DFT results

When NaCuHfSe3 (Cmcm) is calculated with r²SCAN, the electron density-of-states effective mass is 0.96 mₑ, the smallest principal value of the conduction-band effective mass tensor is 0.21 mₑ, the effective electron mass mn* in the direction of largest mass is 2.69 mₑ, the CB to CB+1 separation ΔE at the CBM k-point is 0.16 eV, the hole DOS mass is 1.29 mₑ and the minimum eigenvalue of the hole effective-mass tensor is 0.21 mₑ.

When GeIBr (Pmmn) is calculated with r2SCAN+D4, the electron density-of-states effective mass is 2.49 mₑ, the closest approach in energy of the next band to the lowest conduction band in the vicinity of the CBM is 0.00 eV, the smallest principal value of the conduction-band effective mass tensor is 0.07 mₑ, the effective electron mass mn* in the direction of largest mass is 13.39 mₑ, the CB to CB+1 separation ΔE at the CBM k-point is 0.00 eV and the hole DOS mass is 1.41 mₑ.